Calculated properties

Q: What does PBEsol give for the (11-20) surface of Mg6Y2Zr in P6/mmm (8.9 Å film)?
A: The surface energy per unit area is 0.99 J/m².

Task: estimate the PET-OMAD-S (machine-learned potential) result for the yttrium platinum zinc silicide Y3PtZn3Si2 in P-62m.
Answer: Voigt–Reuss–Hill shear modulus 58.67 GPa, VRH-averaged elastic modulus E 145.6 GPa, elastic stiffness coefficient c11 154.4 GPa, elastic stiffness coefficient c12 40.70 GPa, elastic stiffness coefficient c13 76.04 GPa and elastic stiffness coefficient c33 156.1 GPa

Task: estimate the r2SCAN+SOC result for the (11-20) surface of In5NAs3Sb in R3m (4.2 Å film) (remark: doubtful: it includes the strain energy of another functional's geometry).
Answer: surface energy per unit area 0.30 J/m²

Task: estimate the PET-OMat-S (machine-learned potential) result for Cd4Mg4S2AsTe5 in P1 (close pair).
Answer: defect–defect interaction energy (negative if attractive) 0.276 eV

Task: estimate the PBEsol+DMFT result for a neutral Rh monovacancy (site 2 of 3) in lanthanum manganese rhodium germanide La2MnRh4Ge3 in P-4m2 (30-atom cell) (remark: not the ground state).
Answer: max. long-lived d moment (PM state) 3.794 μB and max. d-shell μ_inst 3.917 μB

Q: What does HSE06 give for the (100) surface of AgCu4 intermetallic in P4/nmm (10.8 Å film)?
A: The density of states within about 0.2 eV of the Fermi energy is 0.238 states/eV per atom.

Q: What does HSE06+D3(BJ) give for a 2D form of zirconium vanadium tin selenide ZrV2SnSe8 in C2 (2 layers)?
A: The electron affinity is 5.35 eV.

Q: What does EAM (force field) give for TaAu2Cu intermetallic in P4mm?
A: The elastic stiffness coefficient c11 is 231.0 GPa, the elastic stiffness coefficient c12 is 82.43 GPa, the elastic stiffness coefficient c13 is 143.8 GPa, the elastic stiffness coefficient c33 is 182.1 GPa and the elastic stiffness coefficient c44 is 51.39 GPa.

Task: estimate the HSE06 result for the (100) surface of Y5PtS4 in I4/mmm (5.9 Å film).
Answer: calculated band gap 0.00 eV

Q: What does mBJ give for Ag2ZnSiS4 in Fmm2?
A: The median of the optical transition energies is 7.314 eV.

Q: What does PBEsol give for the (110) surface of lanthanum copper oxide LaCuO3 in Pbcm (7.6 Å film)?
A: The electron affinity is 3.78 eV.

Q: What does rev-vdW-DF2 give for the (10-11) surface of Mg2Sc2Ag3 in R-3m (8.1 Å film)?
A: The density of states within about 0.2 eV of the Fermi energy is 0.844 states/eV per atom.

Task: estimate the LDA result for the (001) surface of KCl3 in P-1 (15.2 Å film).
Answer: ionization potential 7.23 eV

Task: estimate the PBEsol result for the hafnium titanium germanide HfTi2Ge2 in P4/mbm.
Answer: heat of formation -0.72 eV/atom

Q: What does mBEEF give for Sc2Co3Al intermetallic in R-3m?
A: The calculated band gap is 0.00 eV.

Q: What does M06-SX give for Li3PSe4 in I-42m?
A: The median of the optical transition energies is 7.808 eV.